Computed values

r2SCAN+SOC gives tetragonal BaCu2Sb2 [P4/nmm] an average DOS within approximately ±0.4 eV of the Fermi level of 0.304 states/eV per atom.
DFT-HSE06 gives the orthorhombic MoNiP (110) surface [Pnma] (9.2 Å film) an electron work function of 4.49 eV.
DFT-r2SCAN predicts that In substituting for Pb (next to 6 Se) in monoclinic ordered PbS0.4Se0.6 [C2/m] (1 in 15) (remark: doubtful: the moment doesn't fit the electron count, so bands are partly filled on this k-mesh) has a theoretical width of the largest electronic gap close to E_F of 0.564 eV and a theoretical HOMO-LUMO gap of 0.000 eV.
DFT (LDA) predicts that tetragonal Mg5GaSn [P4/mmm] (remark: doubtful) has an average DOS within approximately ±0.4 eV of the Fermi level of 0.279 states/eV per atom.
DFT-r2SCAN predicts that Sr4SnS5 [I4/m] has a ΔE_f of -2.05 eV/atom.
DFT-PBEsol gives the tetragonal ordered Fe2Ga0.5Al2.5 (110) surface [P4/mmm] (4.1 Å film) an average DOS within approximately ±0.2 eV of the Fermi level of 0.685 states/eV per atom, a spin polarization P close to the Fermi level of -44.87 % and a highest spin moment of any atom of 2.186 μ_B.
DFT-HSE06 predicts that the orthorhombic Lu2S2Te (010) surface [Immm] (7.8 Å film) has a theoretical minimum direct band gap of 2.833 eV.
DFT-r2SCAN gives Ag substituting for Sn in trigonal Pb5SnS5Se [P3m1] (1 in 4) a lattice constant a of 4.205 Å, a cell length c of 20.65 Å, an average nearest-neighbor distance at the 6-coordinate dopant site of 2.909 Å and a volume change per atom of -1.630 %.
Hartree-Fock gives triclinic Zn4SiGe3O12 [P-1] (remark: doubtful: it includes the strain energy of another functional's geometry) an enthalpy of mixing ΔH_mix from the Pnma end members ZnGeO3 and ZnSiO3 of 4.962 meV atom⁻¹.
PET-OMAD-S (machine-learned potential) gives orthorhombic Ti5Ge [Cmmm] a volume per atom of 15.9 Å^3/atom.
DFT (LDA) predicts that the (100) surface of Ga2Al3As3Sb2 [I-4m2] (8.3 Å film) has an electron affinity χ of 4.14 eV.
DFT-PBEsol predicts that a neutral B interstitial in CrSn4Se8 [R-3m] (26-atom cell, from the pure elements) has a defect formation enthalpy ΔH_f of 1.11 eV.